{"formula": "GeSi11", "sg": "Cm, #8", "xc": "LDA", "computed electronic band gap [eV]": 0.30}
{"formula": "ordered Hf0.25Zr0.75Se2", "sg": "Amm2, #38", "xc": "GGA-PBEsol", "computed electronic band gap [eV]": 0.27}